First-principles data

Within r2SCAN with spin–orbit coupling, MnPdAs (P$\bar{6}$2m, no. 189) is found to have a Mn orbital moment for magnetization along the c axis of 0.007 μB, an orbital magnetic moment of manganese with spins along the a axis of 0.008 μB and an orbital magnetic moment of palladium with spins along the a axis of 0.007 μB. Within r2SCAN with spin–orbit coupling, Co$_4$Ni (I4/m, no. 87) is found to have an orbital magnetic moment of nickel with spins along the a axis of 0.040 μB. CrSbS$_4$ (C2/m, no. 12) was studied in r2SCAN with spin–orbit coupling, where its orbital magnetic moment of chromium with spins along the b axis equals -0.018 μB and its local orbital moment on Cr with [−0.45 0 1] as the spin quantisation axis equals -0.020 μB. MnThI$_6$ (P$\bar{3}$1m, no. 162) was studied in r2SCAN with spin–orbit coupling, where its Mn orbital moment for magnetization along [1 0 $\bar{3}$] equals 0.030 μB and its Mn orbital moment for magnetization along [301] equals 0.029 μB. Within r2SCAN with spin–orbit coupling, LiBaVF$_6$ (C2, no. 5) is found to have a local orbital moment on V with [−0.09 0 1] as the spin quantisation axis of -0.038 μB. Within r2SCAN with spin–orbit coupling, CoFe2Se4 (Cm) is found to have a local orbital moment on Co with [−0.43 0 1] as the spin quantisation axis of 0.063 μB. Within r2SCAN with spin–orbit coupling, FeNiIr$_2$ (C2/m, no. 12) is found to have a local orbital moment on Fe with [1 0 0.87] as the spin quantisation axis of 0.085 μB, a local orbital moment on Ni with [1 0 0.87] as the spin quantisation axis of 0.036 μB, a local orbital moment on Fe with [−0.17 0 1] as the spin quantisation axis of 0.077 μB and a local orbital moment on Ni with [−0.17 0 1] as the spin quantisation axis of -0.005 μB. BiCrSe3 (P21/m) was studied in r2SCAN with spin–orbit coupling, where its local orbital moment on Bi with [1 0 0.70] as the spin quantisation axis equals -0.007 μB, its local orbital moment on Cr with [1 0 0.70] as the spin quantisation axis equals -0.002 μB, its Bi orbital moment for magnetization along [4 0 $\bar{3}$] equals -0.012 μB and its Cr orbital moment for magnetization along [4 0 $\bar{3}$] equals -0.003 μB. Within r2SCAN with spin–orbit coupling, CrRhAs$_2$ (Pmc2$_1$, no. 26) is found to have an orbital magnetic moment of chromium with spins along the a axis of 0.004 μB, an orbital magnetic moment of rhodium with spins along the a axis of 0.004 μB, an orbital magnetic moment of chromium with spins along the b axis of 0.003 μB and an orbital magnetic moment of rhodium with spins along the b axis of 0.002 μB. MnCu$_3$ (Pmmn, no. 59) was studied in r2SCAN with spin–orbit coupling, where its orbital magnetic moment of manganese with spins along the b axis equals 0.011 μB and its orbital magnetic moment of manganese with spins along the a axis equals 0.012 μB. Within r2SCAN with spin–orbit coupling, RbNaMnCl$_4$ (P2$_1$/m, no. 11) is found to have an orbital magnetic moment of manganese with spins along the b axis of 0.005 μB and a local orbital moment on Mn with [1 0 −0.30] as the spin quantisation axis of 0.005 μB. Mo2CrB2 (Immm) was studied in r2SCAN with spin–orbit coupling, where its orbital magnetic moment of chromium with spins along the a axis equals 0.000 μB. Within r2SCAN with spin–orbit coupling, Sc$_2$MnIr$_3$ (P6$_3$/mmc, no. 194) is found to have a Sc orbital moment for magnetization along [120] of -0.008 μB, an Ir orbital moment for magnetization along [120] of -0.015 μB, a Mn orbital moment for magnetization along the c axis of 0.014 μB and an Ir orbital moment for magnetization along the c axis of -0.010 μB. Within r2SCAN with spin–orbit coupling, Ag3Fe(AsO4)2 (C2/m) is found to have a local orbital moment on Fe with [−0.08 0.01 1] as the spin quantisation axis of 0.017 μB and a local orbital moment on Fe with [1 −0.48 0.20] as the spin quantisation axis of 0.017 μB. SrReF6 (Fm-3m) was studied in r2SCAN with spin–orbit coupling, where its Re orbital moment for magnetization along the c axis equals -0.194 μB, its F orbital moment for magnetization along the c axis equals 0.007 μB, its Re orbital moment for magnetization along [110] equals -0.199 μB and its F orbital moment for magnetization along [110] equals 0.007 μB. CrPO$_4$·H$_2$O (C2/c, no. 15) was studied in r2SCAN with spin–orbit coupling, where its local orbital moment on Cr with [1 0 0.77] as the spin quantisation axis equals -0.024 μB and its Cr orbital moment for magnetization along [3 0 $\bar{4}$] equals -0.026 μB. Within r2SCAN with spin–orbit coupling, CoRh$_6$Ir (P4/mmm, no. 123) is found to have an orbital magnetic moment of cobalt with spins along the a axis of 0.061 μB. Within r2SCAN with spin–orbit coupling, Hf$_2$Mn$_2$Si$_2$C (C2/m, no. 12) is found to have a local orbital moment on Hf with [1 0 0.28] as the spin quantisation axis of -0.007 μB, a local orbital moment on Mn with [1 0 0.28] as the spin quantisation axis of 0.042 μB, a local orbital moment on Hf with [0.28 0 1] as the spin quantisation axis of 0.000 μB and a local orbital moment on Mn with [0.28 0 1] as the spin quantisation axis of 0.024 μB. MnIrCuGa (F$\bar{4}$3m, no. 216) was studied in r2SCAN with spin–orbit coupling, where its Mn orbital moment for magnetization along [1 $\bar{1}$ 1] equals 0.033 μB, its Ir orbital moment for magnetization along [1 $\bar{1}$ 1] equals -0.016 μB, its Ga orbital moment for magnetization along [1 $\bar{1}$ 1] equals 0.000 μB, its Mn orbital moment for magnetization along [110] equals 0.048 μB and its Ga orbital moment for magnetization along [110] equals -0.008 μB. Within r2SCAN with spin–orbit coupling, VCoRuRh (Pmmm, no. 47) is found to have an orbital magnetic moment of ruthenium with spins along the b axis of 0.007 μB and an orbital magnetic moment of ruthenium with spins along the a axis of 0.014 μB. YVMnGe$_2$ (I$\bar{4}$m2, no. 119) was studied in r2SCAN with spin–orbit coupling, where its Mn orbital moment for magnetization along the c axis equals 0.016 μB, its orbital magnetic moment of yttrium with spins along the a axis equals -0.008 μB and its orbital magnetic moment of manganese with spins along the a axis equals 0.014 μB. Within r2SCAN with spin–orbit coupling, manganese diselenide (R$\bar{3}$m, no. 166) is found to have a Mn orbital moment for magnetization along the c axis of 0.029 μB, a Se orbital moment for magnetization along the c axis of 0.018 μB, an orbital magnetic moment of manganese with spins along the b axis of 0.026 μB and an orbital magnetic moment of selenium with spins along the b axis of 0.017 μB. Within r2SCAN with spin–orbit coupling, FeNi2Pt6 (Fmmm) is found to have a Fe orbital moment for magnetization along the c axis of 0.065 μB, a Ni orbital moment for magnetization along the c axis of -0.003 μB, an orbital magnetic moment of iron with spins along the a axis of 0.070 μB and an orbital magnetic moment of nickel with spins along the a axis of 0.002 μB. Within r2SCAN with spin–orbit coupling, CaIr$_2$O$_6$ (P$\bar{3}$1m, no. 162) is found to have an O orbital moment for magnetization along [120] of 0.023 μB, a local orbital moment on Ir with [0.60 0 1] as the spin quantisation axis of 0.075 μB and a local orbital moment on O with [0.60 0 1] as the spin quantisation axis of 0.027 μB. CaBiRuO$_6$ (P$\bar{3}$1c, no. 163) was studied in r2SCAN with spin–orbit coupling, where its local orbital moment on Ru with [0.09 0 1] as the spin quantisation axis equals -0.019 μB, its local orbital moment on O with [0.09 0 1] as the spin quantisation axis equals 0.002 μB, its Ru orbital moment for magnetization along [120] equals -0.014 μB and its O orbital moment for magnetization along [120] equals 0.002 μB. CuMnHfS$_4$ (Imma, no. 74) was studied in r2SCAN with spin–orbit coupling, where its Mn orbital moment for magnetization along the c axis equals -0.004 μB and its orbital magnetic moment of manganese with spins along the b axis equals 0.002 μB. Within r2SCAN with spin–orbit coupling, ScNi$_2$Rh (P4/mmm, no. 123) is found to have a Rh orbital moment for magnetization along the c axis of 0.021 μB and an orbital magnetic moment of rhodium with spins along the a axis of 0.024 μB. Within r2SCAN with spin–orbit coupling, cesium chromium trichloride (C2/c, no. 15) is found to have a local orbital moment on Cr with [1 0 −0.79] as the spin quantisation axis of -0.023 μB and an orbital magnetic moment of chromium with spins along the b axis of -0.013 μB. Y$_3$Fe$_6$CoNi$_2$ (R$\bar{3}$m, no. 166) was studied in r2SCAN with spin–orbit coupling, where its Fe orbital moment for magnetization along the c axis equals 0.051 μB and its orbital magnetic moment of iron with spins along the a axis equals 0.053 μB. Within r2SCAN with spin–orbit coupling, MnNi$_7$As$_2$ (I4/mmm, no. 139) is found to have a Mn orbital moment for magnetization along the c axis of 0.015 μB and an orbital magnetic moment of manganese with spins along the a axis of 0.015 μB. Ta4Nb3Co6 (R-3m) was studied in r2SCAN with spin–orbit coupling, where its Co orbital moment for magnetization along [2 1 $\bar{2}$] equals 0.066 μB. Within r2SCAN with spin–orbit coupling, VPd$_4$Ag (Pmmm, no. 47) is found to have a V orbital moment for magnetization along the c axis of 0.003 μB and an orbital magnetic moment of vanadium with spins along the a axis of 0.030 μB.